Crystal & System & Theory & Remark & ⁷⁵As isotropic hyperfine coupling constant a_iso [MHz] & ⁷⁵As anisotropic hyperfine constant b (A∥ = a + 2b) [MHz] \\
\hline
gallium arsenide & point defect Au_{Ga}, charge +1, spin 3/2, about C3v symmetry, nucleus: As with 4 Ga at 2.45 to 2.46 Å, 6.17 Å from the atom with the most spin, mean of 3 alike & r2SCAN on HSE06 geometries & the ground state is unsure; the isotropic part lacks core polarization; in a test radical the isotropic part was over 25% off the all-electron value & 10.9 & 4.73 \\